Crystal	Symmetry	Theory	Ratio of absorption cross-section to particle volume for a small sphere suspended in water at wavelengths of 400 to 700 nm [μm²/μm³]	Ratio of absorption cross-section to particle volume for a small sphere suspended in water at wavelengths of 700 to 1350 nm [μm²/μm³]
cobalt iridium germanide (CoIrGe4)	P4/mmm	r2SCAN meta-GGA	18	5.4
copper manganese sulfide (CuMnS2)	Pmma	r2SCAN meta-GGA	17	11
Ti3NiAl2N	Fd-3m	r2SCAN meta-GGA	16	5.0
CrTeS	P3m1	r²SCAN+rVV10	16	7.2
HfTi3Bi2As2	P3m1	r2SCAN meta-GGA	11	5.5
SrRh6P4	P-6m2	r2SCAN meta-GGA	12	5.1
titanium tungsten carbide (Ti2W2C3)	C2/m	r2SCAN meta-GGA	12	4.2
Ni3Si (trinickel silicide)	P6_3/mmc	r2SCAN meta-GGA	20	3.9
NdSe2 (neodymium diselenide)	P4/nmm	r2SCAN meta-GGA	20	8.2
intermetallic Zr6RuPt	I4/mmm	r2SCAN meta-GGA	14	4.3
zirconium chromium arsenide (ZrCrAs)	P-62m	r2SCAN meta-GGA	13	4.7
lanthanum palladium selenide (La5PdSe4)	I4/mmm	r²SCAN+rVV10	24	18
YMg6Al	Amm2	r2SCAN meta-GGA	15	2.8
intermetallic AcAg4Cd2	I4/mmm	r2SCAN meta-GGA	20	4.3
La2Cu3AgAs4	P-4m2	r2SCAN meta-GGA	13	6.2
barium platinum germanide (Ba2Pt2Ge)	C2/c	r2SCAN meta-GGA	19	4.7
lithium actinium silver germanide (LiAcAgGe2)	I-4m2	r2SCAN meta-GGA	15	8.1
MgZnIn2	R-3m	r2SCAN meta-GGA	4.8	1.8
CuP2 (copper diphosphide)	Pna2_1	r2SCAN meta-GGA	17	8.9
strontium indium phosphide (SrInP)	Pnma	r²SCAN+rVV10	8.7	4.1
rhodium platinum germanide (RhPtGe2)	P2_1/m	r2SCAN meta-GGA	10	3.3
titanium platinum aluminum nitride (Ti3PtAl2N)	Fd-3m	r2SCAN meta-GGA	17	4.9
PdTa2Se4S2	C2/m	r²SCAN+rVV10	9.5	4.6
intermetallic YCu8Zn3	P3m1	r2SCAN meta-GGA	18	3.1
terbium iridium germanide (TbIrGe2)	Immm	r2SCAN meta-GGA	12	7.3
Y2Nb2C3	C2/m	r2SCAN meta-GGA	17	6.4
Sc6Ru5Ge	Immm	r2SCAN meta-GGA	15	6.4
calcium lanthanum yttrium telluride (CaLaY2Te4)	P2/m	r²SCAN+rVV10	15	26
intermetallic ScHf2Rh4Zn	R-3m	r2SCAN meta-GGA	15	7.5
calcium yttrium selenide (Ca4YSe5)	I4/mmm	r²SCAN+rVV10	1.4	19
intermetallic BaRuInGa2	P4/mmm	r2SCAN meta-GGA	10	3.7
Sr2Pd3Bi2	C2/m	r²SCAN+rVV10	21	6.7